Simulation summary

With r²SCAN-D4//ωB97X-D3(BJ), we obtain for the gas-phase protolysis Ir(Me-amd)(CO)2 + N2H4 → Ir(NH2NH)(CO)2 + HMe-amd (HMe-amd: N,N'-dimethylacetamidine, Me-amd: N,N'-dimethylacetamidinate) (remark: the same calculation in ωB97M-V missed its lab check on activation energies; the saddle lies below the separated products) an activation enthalpy at 298 K (from separated reactants, singlet path) of -34.8 kJ/mol.
Calculations on the gas-phase reaction WO2F2 + SiH4 → WO2HF + SiH3F with PBE0-D3(BJ) (remark: not checked against measurements) yield an activation enthalpy at 298 K (one step, from separated reactants) of 61.9 kJ/mol and an activation entropy at 298 K and 1 bar (one step, from separated reactants) of -138 J/(mol K).